Computed values

With a collision-limit estimate on ωB97M(2)//PBE0-D3(BJ), we obtain for the gas-phase reaction Al(NMe2)(OiPr)2 → Al(OiPr)2 + NMe2 (remark: not checked against measurements) a log₁₀ of the upper-bound high-pressure-limit rate coefficient in s⁻¹ at 200 °C of -22.8, a log₁₀ of the upper-bound high-pressure-limit rate coefficient in s⁻¹ at 300 °C of -15.4 and a log₁₀ of the upper-bound high-pressure-limit rate coefficient in s⁻¹ at 400 °C of -10.1.
With a collision-limit estimate on PBE0-D3(BJ), we obtain for the gas-phase reaction SbMe2Ph → SbMe2 + Ph (remark: not checked against measurements) a log₁₀ of the upper-bound high-pressure-limit rate coefficient in s⁻¹ at 200 °C of -12.0, a log₁₀ of the upper-bound high-pressure-limit rate coefficient in s⁻¹ at 300 °C of -6.6 and a log₁₀ of the upper-bound high-pressure-limit rate coefficient in s⁻¹ at 400 °C of -2.8.
Calculations on the gas-phase reaction Y(SMe)3 → Y(SMe)2 + SMe with a collision-limit estimate on ωB97M-V//PBE0-D3(BJ) (remark: not checked against measurements) yield a log₁₀ of the upper-bound high-pressure-limit rate coefficient in s⁻¹ at 200 °C of -22.4, a log₁₀ of the upper-bound high-pressure-limit rate coefficient in s⁻¹ at 300 °C of -15.1 and a log₁₀ of the upper-bound high-pressure-limit rate coefficient in s⁻¹ at 400 °C of -9.9.
With a collision-limit estimate on r²SCAN-D4//PBE0-D3(BJ), we obtain for the gas-phase reaction W(iPr)Cl5 → WCl5 + iPr (remark: not checked against measurements; spin-orbit coupling is treated only roughly; at the collision or kT/h limit) a log₁₀ of the upper-bound high-pressure-limit rate coefficient in s⁻¹ at 400 °C of 13.1.
Calculations on the gas-phase reaction SnCl(NH2)3 → SnCl(NH2)2 + NH2 with a collision-limit estimate on ωB97M-V//PBE0-D3(BJ) (remark: not checked against measurements) yield a log₁₀ of the upper-bound high-pressure-limit rate coefficient in s⁻¹ at 200 °C of -14.7, a log₁₀ of the upper-bound high-pressure-limit rate coefficient in s⁻¹ at 300 °C of -8.9 and a log₁₀ of the upper-bound high-pressure-limit rate coefficient in s⁻¹ at 400 °C of -4.8.
With a collision-limit estimate on PBE0-D3(BJ), we obtain for the gas-phase reaction Ti(nBu)(NMe2)3 → Ti(NMe2)3 + nBu (remark: not checked against measurements) a log₁₀ of the upper-bound high-pressure-limit rate coefficient in s⁻¹ at 200 °C of -6.6, a log₁₀ of the upper-bound high-pressure-limit rate coefficient in s⁻¹ at 300 °C of -1.9 and a log₁₀ of the upper-bound high-pressure-limit rate coefficient in s⁻¹ at 400 °C of 1.4.
With a collision-limit estimate on CCSD(T)//PBE0-D3(BJ), we obtain for the gas-phase reaction WOF4(AsH3) → WOF4 + AsH3 (remark: not checked against measurements) a log₁₀ of the upper-bound high-pressure-limit rate coefficient in s⁻¹ at 200 °C of 12.0 and a log₁₀ of the upper-bound high-pressure-limit rate coefficient in s⁻¹ at 300 °C of 12.7.
With a collision-limit estimate on ωB97M-V//PBE0-D3(BJ), we obtain for the gas-phase reaction [Sr(OiPr)2]2 → 2 Sr(OiPr)2 (remark: not checked against measurements) a log₁₀ of the upper-bound high-pressure-limit rate coefficient in s⁻¹ at 200 °C of -6.7, a log₁₀ of the upper-bound high-pressure-limit rate coefficient in s⁻¹ at 300 °C of -1.7 and a log₁₀ of the upper-bound high-pressure-limit rate coefficient in s⁻¹ at 400 °C of 1.8.
Calculations on the gas-phase reaction MnCp(CO)2(py) → MnCp(CO)(py) + CO (py: pyridine) with a collision-limit estimate on CCSD(T)//PBE0-D3(BJ) (remark: not checked against measurements; a ground state's spin is unsure) yield a log₁₀ of the upper-bound high-pressure-limit rate coefficient in s⁻¹ at 200 °C of -0.7, a log₁₀ of the upper-bound high-pressure-limit rate coefficient in s⁻¹ at 300 °C of 2.8 and a log₁₀ of the upper-bound high-pressure-limit rate coefficient in s⁻¹ at 400 °C of 5.3.
With a collision-limit estimate on PBE0-D3(BJ), we obtain for the gas-phase reaction GeMe3(CH2tBu) → GeMe3 + CH2tBu (remark: not checked against measurements) a log₁₀ of the upper-bound high-pressure-limit rate coefficient in s⁻¹ at 200 °C of -14.0, a log₁₀ of the upper-bound high-pressure-limit rate coefficient in s⁻¹ at 300 °C of -8.0 and a log₁₀ of the upper-bound high-pressure-limit rate coefficient in s⁻¹ at 400 °C of -3.8.
With a collision-limit estimate on PBE0-D3(BJ), we obtain for the gas-phase reaction ReCp(CO)2(py) → ReCp(CO)2 + pyridine (py: pyridine) (remark: not checked against measurements) a log₁₀ of the upper-bound high-pressure-limit rate coefficient in s⁻¹ at 200 °C of -2.1, a log₁₀ of the upper-bound high-pressure-limit rate coefficient in s⁻¹ at 300 °C of 1.5 and a log₁₀ of the upper-bound high-pressure-limit rate coefficient in s⁻¹ at 400 °C of 4.1.
With a collision-limit estimate on CCSD(T)//PBE0-D3(BJ), we obtain for the gas-phase reaction MoCl3(NH2)2 → MoCl2(NH2)2 + Cl (remark: not checked against measurements) a log₁₀ of the upper-bound high-pressure-limit rate coefficient in s⁻¹ at 200 °C of -13.0, a log₁₀ of the upper-bound high-pressure-limit rate coefficient in s⁻¹ at 300 °C of -7.6 and a log₁₀ of the upper-bound high-pressure-limit rate coefficient in s⁻¹ at 400 °C of -3.9.
Calculations on the gas-phase reaction MoO2Cl2(thf) → MoO2Cl2 + THF (thf: tetrahydrofuran) with a collision-limit estimate on CCSD(T)//PBE0-D3(BJ) (remark: not checked against measurements) yield a log₁₀ of the upper-bound high-pressure-limit rate coefficient in s⁻¹ at 200 °C of 11.9 and a log₁₀ of the upper-bound high-pressure-limit rate coefficient in s⁻¹ at 300 °C of 13.1.
With a collision-limit estimate on r²SCAN-D4//PBE0-D3(BJ), we obtain for the gas-phase reaction [Mo(OMe)5]2 → 2 Mo(OMe)5 (remark: not checked against measurements; a ground state's spin is unsure) a log₁₀ of the upper-bound high-pressure-limit rate coefficient in s⁻¹ at 200 °C of 7.8, a log₁₀ of the upper-bound high-pressure-limit rate coefficient in s⁻¹ at 300 °C of 10.3 and a log₁₀ of the upper-bound high-pressure-limit rate coefficient in s⁻¹ at 400 °C of 12.0.
Calculations on the gas-phase reaction SF → S + F with a collision-limit estimate on ωB97M(2)//PBE0-D3(BJ) (remark: not checked against measurements) yield a log₁₀ of the upper-bound high-pressure-limit rate coefficient in s⁻¹ at 200 °C of -23.2, a log₁₀ of the upper-bound high-pressure-limit rate coefficient in s⁻¹ at 300 °C of -16.4 and a log₁₀ of the upper-bound high-pressure-limit rate coefficient in s⁻¹ at 400 °C of -11.7.
With a collision-limit estimate on ωB97M(2)//PBE0-D3(BJ), we obtain for the gas-phase reaction Y(OH)3 → Y(OH)2 + OH (remark: not checked against measurements) a log₁₀ of the upper-bound high-pressure-limit rate coefficient in s⁻¹ at 200 °C of -38.5, a log₁₀ of the upper-bound high-pressure-limit rate coefficient in s⁻¹ at 300 °C of -28.7 and a log₁₀ of the upper-bound high-pressure-limit rate coefficient in s⁻¹ at 400 °C of -21.9.